DFT results

r2SCAN meta-GGA gives Th2CP in R-3m a bare conduction-electron plasma energy Ep of 3.95 eV, an unscreened plasma energy (minimum over polarisation directions) of 3.88 eV, a lowest-energy plasmon of 1.26 eV, an energy width of the transparent range above the plasmon of 0.00 eV, an absorptance averaged over the solar spectrum in the opaque limit of 60 % and a visible light transmittance of a 10 nm film of 47 %.

r2SCAN meta-GGA predicts that Y2Pt9Sb in P4/mmm has a bare conduction-electron plasma energy Ep of 3.06 eV, an unscreened plasma energy (minimum over polarisation directions) of 2.93 eV, a lowest-energy plasmon of 13.03 eV, an absorptance averaged over the solar spectrum in the opaque limit of 44 %, a visible light transmittance of a 10 nm film of 15 % and a hyperbolic spectral bandwidth Δ(ħω) of 0.00 eV.

r2SCAN meta-GGA gives Th6CoTl2 in P-62m a bare conduction-electron plasma energy Ep of 3.76 eV, an unscreened plasma energy (minimum over polarisation directions) of 2.91 eV, a lowest-energy plasmon of 12.21 eV, a −ε1/ε2 at 633 nm of 0.51, an absorptance averaged over the solar spectrum in the opaque limit of 30 % and a visible light transmittance of a 10 nm film of 16 %.

r2SCAN meta-GGA predicts that Y2Pd4GaSn3 in P-4m2 has a bare conduction-electron plasma energy Ep of 4.85 eV, an unscreened plasma energy (minimum over polarisation directions) of 3.88 eV, a lowest-energy plasmon of 13.04 eV, a −ε1/ε2 at 633 nm of 0.57, an absorptance averaged over the solar spectrum in the opaque limit of 39 % and a visible light transmittance of a 10 nm film of 40 %.

r2SCAN meta-GGA gives Cu4Au5Ga in P4/mmm a bare conduction-electron plasma energy Ep of 8.03 eV, an unscreened plasma energy (minimum over polarisation directions) of 7.62 eV, a −ε1/ε2 at 633 nm of 2.2, an absorptance averaged over the solar spectrum in the opaque limit of 19 %, a visible light transmittance of a 10 nm film of 43 % and a hyperbolic spectral bandwidth Δ(ħω) of 0.00 eV.

r2SCAN meta-GGA gives Mg2Pd5ZnB2 in P4/mbm a bare conduction-electron plasma energy Ep of 4.30 eV, an unscreened plasma energy (minimum over polarisation directions) of 3.69 eV, a lowest-energy plasmon of 14.10 eV, a −ε1/ε2 at 633 nm of 0.85, an absorptance averaged over the solar spectrum in the opaque limit of 35 % and a visible light transmittance of a 10 nm film of 37 %.

r2SCAN meta-GGA gives Sc2Ag3Sn3 in Pmmm a bare conduction-electron plasma energy Ep of 4.07 eV, an unscreened plasma energy (minimum over polarisation directions) of 3.82 eV, a lowest-energy plasmon of 12.72 eV, a −ε1/ε2 at 633 nm of 0.27, an absorptance averaged over the solar spectrum in the opaque limit of 37 % and a visible light transmittance of a 10 nm film of 21 %.

r2SCAN meta-GGA predicts that FeNi6Rh in P-6m2 has a bare conduction-electron plasma energy Ep of 5.33 eV, an unscreened plasma energy (minimum over polarisation directions) of 5.18 eV, a −ε1/ε2 at 633 nm of 0.37, an absorptance averaged over the solar spectrum in the opaque limit of 30 %, a visible light transmittance of a 10 nm film of 14 % and a hyperbolic spectral bandwidth Δ(ħω) of 0.00 eV.